At the PBEsol ΔSCF on r2SCAN+rVV10 geometries level, a C atom (bonded to H and 2 C; one of 5 alike) of intact adsorbed SiPh(OMe)3 on dried amorphous SiO₂ substrate with exposed, strained silicon sites and 1.4 × 10¹⁴ free OH groups per cm² (θ = 0.69 nm⁻²) (remark: its lab check passed, but had no case like this; one small patch, and a learned potential made the glass; the surface is metastable, as it has a lower form; at best metastable, as a reacted form is lower) shows a core-level C 1s binding energy (from the vacuum level of the adsorbate-free surface, calibrated to one measured line) of 290.90 eV. According to r2SCAN ΔSCF on r2SCAN+rVV10 geometries, a C atom (in C4H10AlO; bonded to H, O and 2 C) of the adsorbed product of the step O-H* + AlMe2(OiPr) → O-AlMe(OiPr)* + CH4 on hydroxylated m-ZrO₂(001) at a bridging OH coverage of 7.5 nm⁻² (θ = 0.93 nm⁻²) (remark: its lab check passed, but had no case like this; the product may have lower forms) has a core-level C 1s binding energy (from the vacuum level of the adsorbate-free surface, calibrated to one measured line) of 290.96 eV. At the r2SCAN ΔSCF on r2SCAN+rVV10 geometries level, a C atom (in CH3; bonded to 3 H, and to 3 Cu of the surface) of the adsorbed product of the step InMe3 → InMe2* + Me* on bare Cu(111) (coverage 1.14 per nm²) (remark: its lab check passed, but had no case like this; the product may have lower forms) shows a core-level C 1s binding energy (from the Fermi level, calibrated to one measured line) of 283.59 eV. At the r2SCAN ΔSCF on r2SCAN+rVV10 geometries level, a C atom (bonded to H, 2 C and Ru, and to Hf of the surface) of intact adsorbed Ru(EtCp)2 on monoclinic HfO₂ with a fluorinated (001) face carrying bridging fluorine at an areal density of 7.6 nm⁻² (θ = 0.95 nm⁻²) (remark: its lab check passed, but had no case like this; one of several forms of this termination; the surface is metastable, as it has a lower form) shows a core-level C 1s binding energy (from the vacuum level of the adsorbate-free surface, calibrated to one measured line) of 289.76 eV. At the PBEsol ΔSCF on r2SCAN+rVV10 geometries level, a C atom (in C5H7O2; bonded to O and 2 C; one of 2 alike) of reacted acetylacetone (enol) (split into C5H7O2 (on Si) and H (on N)) on clean (101̄0) surface of β-Si₃N₄ (θ = 0.76 nm⁻²) (remark: its lab check passed, but had no case like this; other products may be lower; less sure, as electrons probably drifted into a level that the hole pulls down) shows a core-level C 1s binding energy (from the vacuum level of the adsorbate-free surface, calibrated to one measured line) of 292.23 eV. According to PBEsol ΔSCF on r2SCAN+rVV10 geometries, a C atom (in C12H31MoN4; bonded to 3 H and N; C-N 1.46 Å; one of 3 alike) of reacted Mo(NtBu)2(NMe2)2 (turned into C12H31MoN4 (with H from the slab, on O)) on OH-terminated amorphous Al₂O₃ (7.2 OH nm⁻²) (θ = 0.45 nm⁻²) (remark: its lab check passed, but had no case like this; one small patch, and a learned potential made the glass; the surface is metastable, as it has a lower form; other products may be lower) has a core-level C 1s binding energy (from the vacuum level of the adsorbate-free surface, calibrated to one measured line) of 290.53 eV. At the RPBE ΔSCF on r2SCAN+rVV10 geometries level, a C atom (bonded to H, C and Co, and to Ir of the surface) of intact adsorbed dicobalt hexacarbonyl tert-butylacetylene on uncovered (111) face of iridium (θ = 0.63 nm⁻²) (remark: its lab check passed, but had no case like this; partly dissociated, with a bond stretched by over 18%; at best metastable, as a reacted form is lower) shows a core-level C 1s binding energy (from the Fermi level, calibrated to one measured line) of 283.49 eV.